First-principles data

Crystal  Symmetry  Theory  Remark  Magnetization M [μB/atom]
tetragonal Y3Fe2Hg  No. 123  r²SCAN  not the ground state; doubtful: it relaxed to a cell whose proportions differ from the given one's by over 8%  0.6